{"formula": "h-boron nitride", "case": "complex of a Be dopant on a B site and a Be dopant on a B site, at the measured lattice, charge -1, spin 1/2, about C2 symmetry, nucleus: N with 3 B at 1.43 to 1.47 Å, 2.44 Å from the atom with the most spin, mean of 2 alike", "xc": "hybrid DFT (HSE06)", "remark": "the sign means little, as η is near 1", "¹⁴N nuclear quadrupole coupling constant [MHz]": -0.42, "quadrupolar asymmetry parameter ηQ": 0.97}